Simulation summary

Q: What does r²SCAN on r²SCAN+rVV10 geometries give for intact adsorbed WCl6 on hydroxylated (-111) surface of monoclinic HfO2 with 2.3 terminal and 2.3 bridging OH groups per nm² (adsorbed at an areal density of 0.76/nm²) (remark: at best metastable, as a reacted form is lower; a bond of the surface opens)?
A: The vacuum level (VL) shift due to the adsorbate, referenced to the adsorbate-free surface is 0.51 eV.